Computed values

When a substitutional B impurity next to a substitutional Al impurity in cubic diamond (carbon) (charge -1, spin 1/2, about C3v symmetry, nucleus: C with 4 C at 1.51 to 1.56 Å, 4.23 Å from the atom with the most spin, mean of 3 alike) is calculated with r²SCAN on HSE06 geometries (remark: in a test radical the isotropic part was over 25% off the all-electron value), the A_iso(¹³C) is 3.67 MHz and the anisotropic ¹³C HFC A_aniso (A∥ = A_iso + 2A_aniso) is 1.23 MHz. When an Au-on-Si substitution in 3C-silicon carbide (space group F-43m, #216) (3C polytype, charge +2, spin 1/2, about C3v symmetry, nucleus: C with 4 Si at 1.88 to 1.89 Å, 6.38 Å from the atom with the most spin, mean of 3 alike) is calculated with r²SCAN on HSE06 geometries (remark: in a test radical the isotropic part was over 25% off the all-electron value), the A_iso(¹³C) is 9.13 MHz and the anisotropic ¹³C HFC A_aniso (A∥ = A_iso + 2A_aniso) is 2.07 MHz.